Computed values

rev-vdW-DF2//r²SCAN+rVV10 predicts that the reaction SiH2I2 → SiHI2* + H* at a full inhibitor layer of aniline (bound by aniline → C6H6N* + ½ H2; 5.4 per nm²), less one molecule per cell, on bare Cu(111) surface (1.48 nm² cell) (remark: not checked against measurements) has an energy of the adsorbed products relative to the separated reactants of -0.13 eV.
ωB97M-V/SMD//B3LYP-D4 gives the third transition state in the aqueous cleavage of the Si-Si bond of Si(NH2)3-SiH3 (a cluster model of silicon-rich nitride) by HF (3 further explicit waters, etchant at 1 mol/L, associative path; at this point: 2 H transfers) a Si(central)–Si(leaving) Wiberg index of 0.88, an IAO atomic charge at the Si centre of 1.41 e and an IAO atomic charge on the departing Si atom of 0.26 e.
r²SCAN+rVV10//rev-vdW-DF2 gives the reaction cyclo[CH(SiH)CHCHCHCH]* → cyclo[CH(Si)CHCHCHCH]* + H* on Si-terminated tetragonal MoSi2(112) (remark: the same calculation in rev-vdW-DF2 missed its lab check; the surface itself rearranges; the barrier may be too low, as DFT didn't follow the whole path) a forward activation barrier from the adsorbed reactant of 0.73 eV.
transition-state theory on HSE06-D3(BJ)//r²SCAN+rVV10 predicts that the reaction [C2F3O2]* + MoCl5 → Cl* + [C2F3O2]MoCl4 at a full inhibitor layer of CF3COOH (bound by CF3COOH + NH2* → C2O2F3* + NH3; 3.4 per nm²) on a-Si₃N₄ with 4.3 NH₂/nm² and 4.3 NH/nm² (1.16 nm² cell, gas at 10 Pa) (remark: not checked against measurements; its edge-sharing tetrahedra may be unusually reactive; one patch of a glass that a learned potential made; the slab has a lower form; with estimated vibrations) has a log10 of the rate constant from the adsorbed state in s⁻¹ at 400 °C of -5.7.